Calculated properties

## Si dangling bond back-bonded to three Si atoms near the HfSiO4/Si(001) interface, 0.5 Å into the Si from interface 2, the lower (001) face of Si against HfSiO4, total charge 0, reaction: Si• + H2O → Si-OH + H
LC-ωPBE results
remark: one path at one site in one model; the released atom ends up bonded, not free; an end point may not be fully relaxed; the path dips below its start; not checked against measurements
EIS relative to neutral DB + H2O(g): -0.03 eV

## an As dangling bond (backed by two Ga and one In) near the interface of Al2O3 on In0.5Ga0.5As(110), 1.0 Å into the In0.5Ga0.5As from interface 1, the upper (110) face of In0.5Ga0.5As against Al2O3, total charge 0, reaction: As• + H2O → As-OH + H
r2SCAN meta-GGA results
remark: one path at one site in one model; the released atom ends up bonded, not free; an end point may not be fully relaxed; the path dips below its start; not checked against measurements
EIS relative to neutral DB + H2O(g): -0.13 eV